DFT results

We ran LAK ΔSCF on r2SCAN geometries on a Zn atom (neighbours O at 1.88, 1.90 and 2.39 Å; H at 1.75 Å; nearest metal Zn at 2.70 Å; 1.75 Å from the defect) at an O vacancy holding one H (charge +1; as H on metal; the missing O was bonded to 2 In and 2 Zn; nearest metals In at 2.1 Å, Zn at 2.2 Å, In at 2.5 Å, Zn at 2.7 Å and Zn at 2.7 Å) in amorphous In-Zn-O with In:Zn = 1:3 (remark: not checked against measurements; a learned potential made the glass; without the cell's charged background, about 0.2 eV higher per unit of positive charge) and found that its Zn 2p core-level binding energy shift relative to the Zn average in the defect-free film is 1.06 eV.

When the gas-phase dissociative electron attachment e⁻ + GaF3(PMe3) → GaF2(PMe3) + F⁻ is calculated with r2SCAN-D4//ωB97X-D3(BJ) (remark: not checked against measurements), the minimum energy thermochemically required for the reaction at 0 K is 2.26 eV.

We ran ωB97M-V/SMD//B3LYP-D4 on F⁻ attack on a Si(NH₂)₃-NHCH₃ cluster representing SiCN with Si–N bond rupture in aqueous medium (plus 3 explicit H2O, etchant conc. 1 M, proceeding associatively) (remark: this method missed its lab check) and found that its E_elec(RC) rel. to isolated reactants is -40.8 kJ mol⁻¹, its electronic energy of the first transition state (Si-F bond formation) relative to the separated reactants is -5.0 kJ mol⁻¹, its relative electronic energy of the first intermediate (adduct, separated reactants = 0) is -28.6 kJ mol⁻¹, its ΔE_elec of the H-transfer transition state TS2 vs. separated reactants is -21.9 kJ mol⁻¹, its electronic energy of the adduct intermediate IM2 with respect to the separated reactants is -44.4 kJ mol⁻¹ and its third-step (Si–N bond scission) transition-state electronic energy relative to the reactants at infinite separation is -6.8 kJ mol⁻¹.

When wurtzite GaN with Sc on 12.5% of the cation sites (stress-free, one quasi-random Ga42Sc6N48 cell) is calculated with HSE06 hybrid DFT (remark: this method missed its lab check), the theoretical Eg (counting any defect levels) is 3.44 eV.

When a surface Al atom (bonded to 6 Ru and 4 Al, and to Cl and Mo of the adsorbate; 0.2 Å below the adsorbate-free surface's top heavy atom) beside intact adsorbed MoO2Cl2 on clean RuAl(110) surface (1.00 nm⁻² coverage) is calculated with RPBE ΔSCF on r2SCAN+rVV10 geometries (remark: its lab check passed, but had no case like this; partly dissociated, with a bond stretched by over 18%; at best metastable, as a reacted form is lower), the Al 2p3/2 relative binding energy (substrate line set to zero) is 0.57 eV.

When the oxygen vacancy with added nitrogen near the interface between HfO₂ and (001) silicon (0.3 Å into the amorphous HfO2 from interface 1, the upper (001) face of Si against HfO2) is calculated with r2SCAN meta-GGA (remark: one site in one model; the defect moves or rebonds away from this site; a nearby site is lower; not checked against measurements), the passivation energy relative to N₂ molecules (negative if exothermic) with the Fermi level at Si midgap is -2.29 eV and the defect passivation energy with NH₃ as the reactant and 3/2 H₂ as the byproduct (Fermi energy at the center of the silicon bandgap, negative if exothermic) is -1.30 eV.

We ran GGA-PBEsol on antisite disorder in CuAl₂ (space group No. 140) (long-range order parameter S = 0.74, with 1 fully ordered and 0 fully disordered) and found that its density of states at the Fermi level is 0.33 states/(eV atom) and its energy per atom relative to the perfect crystal is 0.069 eV atom⁻¹.

We ran optB88-vdW//r2SCAN+rVV10 on the reaction O-H* + HfCl4 → O-HfCl3* + HCl at a full inhibitor layer of bis(dimethylamino)dimethylsilane (bound by SiMe2(NMe2)2 + H* → SiC4H12N* + C2H7N; 1.8 per nm²) on amorphous Al2O3 with 7.2 OH per nm² (1.11 nm² cell) (remark: not checked against measurements; one patch of a glass that a learned potential made; the separated products may be too high; the slab has a lower form) and found that its ΔE, separated reactants → separated products is -0.05 eV.

We ran ωB97M-V without VV10//ωB97X-D3(BJ) on gaseous Zn(MeCp)2 (name: bis(methylcyclopentadienyl)zinc) and found that its total dipole moment is 1.59 D.

We ran harmonic transition-state theory on optB88-vdW//rev-vdW-DF2 on SiH₃SiH₂SiH₂ dissociation into SiH₃SiH₂ and SiH₂ on the Si-terminated (011) surface of MnP-type RhSi (lattice axes b < a < c) (remark: the same calculation in rev-vdW-DF2 missed its lab check on barriers; the saddle has no imaginary mode on a rigid slab) and found that its lg(k_fwd/s⁻¹) at 200 °C is 8.5, its lg(k_fwd/s⁻¹) at 300 °C is 9.3 and its lg(k_fwd/s⁻¹) at 400 °C is 10.0.

We ran r2SCAN on r2SCAN+rVV10 geometries on reacted SiH3(NiPr2) (split into C6H16NSi (on Si) and H (on Si)) on bare Si(100), with buckled dimers (p(2×2)) (coverage 0.85 per nm²) (remark: other products may be lower) and found that its E_vac(with adsorbate) − E_vac(without adsorbate) is -1.28 eV.

When an O atom (of a hydroxyl; neighbours Zn at 2.01 Å (which has 4 O), Zn at 2.12 Å (4 O), In at 2.34 Å (5 O); H at 0.972 Å; 0.97 Å from the defect) at interstitial H (charge -1; as a hydroxyl; nearest metals Zn at 2.4 Å, Zn at 2.6 Å, In at 2.7 Å, In at 2.7 Å and Zn at 2.8 Å) in amorphous indium gallium zinc oxide with an atomic ratio of In:Ga:Zn = 2:1:3 is calculated with r2SCAN meta-GGA (remark: such values missed their lab check; a learned potential made the glass; it may ionize in a larger cell; metals trap two of the electrons, and in HSE06 such forms are almost never as stable as charge +1; includes a lasting rearrangement of the glass), the ¹⁷O C_Q is -5.55 MHz and the ηQ is 0.41.

We ran HSE06 hybrid DFT on Si on Hf's site next to interstitial O in monoclinic HfO2 (space group P21/c) (charge -1, spin 1/2, about C1 symmetry, nucleus: Hf with 7 O at 2.06 to 2.20 Å, 2.14 Å from the atom with the most spin) (remark: this charge is never the stable one; the isotropic part lacks core polarization) and found that its smallest-magnitude principal value of the ¹⁷⁷Hf hyperfine tensor is -7.33 MHz, its intermediate-magnitude principal value of the ¹⁷⁷Hf hyperfine tensor is -8.97 MHz and its ¹⁷⁷Hf A-tensor eigenvalue of largest magnitude is -10.0 MHz.

When the gas-phase oxidative addition Mo(CH2CHCH2)Cp(CO) + SiH4 → MoH(CH2CHCH2)(SiH3)Cp(CO) is calculated with PBE0-D3(BJ)//ωB97X-D3(BJ) (remark: the same calculation in ωB97M-V missed its lab check on transition metals' reaction enthalpies; the bond is only partly broken in the product), the enthalpy change of the reaction at 298 K is -133.6 kJ mol⁻¹.

We ran ωB97X-D3(BJ) on the product adduct in the gas-phase ligand-exchange reaction of Ga(C₂H₅)₃ with Si₂H₆ to give GaH(C₂H₅)₂ and CH₃CH₂SiH₂SiH₃ (singlet spin state) and found that its r_Ga–C (bond cleaved in the reaction) is 3.76 Å, its MBO of the Ga–C bond that breaks in the reaction is 0.00, its r_Si–H (bond cleaved in the reaction) is 3.02 Å, its MBO of the Si–H bond that breaks in the reaction is 0.00, its distance between the Ga and H atoms that become bonded in the reaction is 1.59 Å and its Mayer bond order of the new Ga–H bond made by the reaction is 0.92.

When a vacuum-separated Hf₀.₅Zr₀.₅O₂ (001) slab containing 4 cation layers and constructed from the monoclinic structure (space group P21/c) (Hf/Zr in alternate layers, double-sided adsorption, 2 H₂O per side, cell area 27 Å²) is calculated with one-shot HSE06 on r2SCAN+rVV10 orbitals and geometries (remark: not checked against measurements), the E_rel w.r.t. monoclinic P21/c bulk and H₂O(g) at 0 K is 12.5 meV per cation and the relative energy of the parent bulk polymorph, referenced to bulk monoclinic P21/c is 0.1 meV per cation.